First-principles data

formula & case & theory & bond length from Hf to ammonia [Å] & shortest bond length from Hf to hydroxide [Å] & longest bond length from Hf to hydroxide [Å] & bond length from Hf to water [Å] \\
\hline
[Hf(NH$_3$)(OH)$_4$(H$_2$O)] (solvent: water) & distorted octahedral structure, 2S + 1 = 1 & B3LYP-D4/C-PCM with no outer waters & 2.413 & 2.020 & 2.046 & 2.357 \\